r²SCAN gives the (112̄0) face of Pt₂RhRu₅ (P3m1, trigonal) (film 5.4 angstroms in thickness) a mean NN distance of 2.526 Å, a film thickness (nucleus to nucleus) of 4.064 Å and a shortest interatomic distance of 2.430 Å.